{"compound": "ordered Hf0.5Zr0.5Ni2", "space_group": "F-43m", "method": "GGA-PBEsol", "density of states within about 0.2 eV of the Fermi energy [states/eV per atom]": 0.852, "arithmetic mean of the Voigt and Reuss shear moduli [GPa]": 87.83, "modulus of elasticity (Hill average) [GPa]": 228.5, "second-order elastic constant C11 [GPa]": 294.1, "second-order elastic constant C12 [GPa]": 140.2, "second-order elastic constant C44 [GPa]": 95.90}
{"compound": "Ba3GeAlSn2", "space_group": "Imm2", "system": "-4.5% uniaxial strain along [100]", "method": "GGA-PBEsol", "volume per atom [Å^3/atom]": 32.7}
{"compound": "CdC2N2S2", "space_group": "C2/c", "method": "GGA-PBEsol", "electron effective mass m* [m_e]": 1.19}
{"compound": "ZnInAsS", "space_group": "R3m", "system": "in the CdInAsS lattice", "method": "PET-MAD-S 1.6 (machine-learned potential)", "arithmetic mean of the Voigt and Reuss shear moduli [GPa]": 22.96, "modulus of elasticity (Hill average) [GPa]": 57.06, "second-order elastic constant C11 [GPa]": 65.99, "second-order elastic constant C12 [GPa]": 25.94, "second-order elastic constant C13 [GPa]": 15.71, "second-order elastic constant C33 [GPa]": 86.04}
{"compound": "manganese dihydride", "space_group": "I4/mmm", "method": "GGA-PBEsol", "remark": "not the ground state", "volume per atom [Å^3/atom]": 5.7}
{"compound": "ZrHfMoN3", "space_group": "I4mm", "method": "MACE-MPA-0 (machine-learned potential)", "enthalpy of formation [eV atom⁻¹]": -1.29}
{"compound": "ordered Sn1.5Si1.5N4", "space_group": "C2", "method": "PET-MAD-S 1.6+D3(BJ) (machine-learned potential)", "volume per atom [Å^3/atom]": 12.0}
{"compound": "AlB2N2P", "space_group": "P3m1", "system": "at 4 GPa", "method": "HSE", "a-axis length [Å]": 2.944, "cell length c [Å]": 14.72, "volumetric mass density [g/cm³]": 3.233, "mean NN distance [Å]": 1.694, "shortest bond length from B to its first coordination sphere [Å]": 1.515, "longest B bond length in the first coordination shell [Å]": 1.953}
{"compound": "PtNiCu3Al5", "space_group": "Cm", "method": "DFT-LDA", "remark": "doubtful: it includes the strain energy of another functional's geometry", "enthalpy of formation [eV atom⁻¹]": -0.48}
{"compound": "YBiO2Te", "space_group": "P21/m", "method": "optPBE-vdW", "enthalpy of formation [eV atom⁻¹]": -2.07}
{"compound": "ordered V3Sn0.5Si0.5", "space_group": "Pm-3", "method": "HSE", "calculated band gap Eg [eV]": 0.00}
{"compound": "Ga2GeO", "space_group": "I-42d", "system": "in the Al2GeO lattice", "method": "r²SCAN", "mean NN distance [Å]": 2.101, "mean bond length between the Ga site and its 2 nearest neighbours [Å]": 2.018}
{"compound": "ScHSSe", "space_group": "Cmc21", "system": "biaxially strained by +2% in the (010) plane", "method": "r²SCAN+D3(BJ)", "electron effective mass m* [m_e]": 1.04}
{"compound": "Cr3B4", "space_group": "Immm", "system": "-1.6% axial strain in the [001] direction", "method": "r²SCAN", "density of states within about 0.2 eV of the Fermi energy [states/eV per atom]": 0.622, "energy relative to the unstrained structure [meV atom⁻¹]": 3.882, "σ (uniaxial, tension positive) [GPa]": -9.619}
{"compound": "V10Ru", "space_group": "C2/m", "system": "biaxially strained by -2% in the (001) plane", "method": "r²SCAN", "volume per atom [Å^3/atom]": 13.0}
{"compound": "LiScSe2", "space_group": "P3m1", "method": "GGA-PBEsol", "electron effective mass m* [m_e]": 0.81}